When C4H7LiO6 in P21/c is calculated with r2SCAN+SOC, the r2SCAN gap with the coupling is 3.41 eV. When N2O3Ti3 in Cm is calculated with r2SCAN+SOC, the r2SCAN gap with the coupling is 2.07 eV. When LiTcO4·3H2O in P63mc is calculated with r2SCAN+SOC, the r2SCAN gap with the coupling is 3.93 eV. We ran r2SCAN+SOC on AgInSSe in I212121 and found that its r2SCAN gap with the coupling is 0.64 eV. We ran r2SCAN+SOC on the rubidium tungsten fluoride Rb2WF8 in Imm2 and found that its r2SCAN gap with the coupling is 3.87 eV. When C13H13N3O2 in P21 is calculated with r2SCAN+SOC, the r2SCAN gap with the coupling is 2.11 eV. We ran r2SCAN+SOC on the potassium magnesium chloride K2Mg3Cl8 in C2/m and found that its r2SCAN gap with the coupling is 5.84 eV. When C20H26N4O6S2 in P-1 is calculated with r2SCAN+SOC, the r2SCAN gap with the coupling is 2.28 eV. When the rubidium sodium lead chloride RbNaPbCl6 in P312 is calculated with r2SCAN+SOC, the r2SCAN gap with the coupling is 2.15 eV. When the magnesium gallium rhodium oxide MgGaRhO4 in P4122 is calculated with r2SCAN+SOC, the r2SCAN gap with the coupling is 1.60 eV. When PbPoSeSn in R3m is calculated with r2SCAN+SOC, the r2SCAN gap with the coupling is 0.00 eV. We ran r2SCAN+SOC on the potassium hafnium fluoride K5Hf2F13 in C2/m and found that its r2SCAN gap with the coupling is 7.37 eV. We ran r2SCAN+SOC on CsNO2 in P3121 and found that its r2SCAN gap with the coupling is 2.79 eV. We ran r2SCAN+SOC on baddeleyite-type titanium(IV) oxide in P21/c and found that its r2SCAN gap with the coupling is 2.70 eV. When TiO2 (phase not stated) is measured, the band gap is 3.2 eV. When the barium zinc titanium oxide BaZnTi2O6 in C2/c is calculated with r2SCAN+SOC, the r2SCAN gap with the coupling is 3.62 eV. When C10H8CdCl2N2 in Pban is calculated with r2SCAN+SOC, the r2SCAN gap with the coupling is 3.04 eV.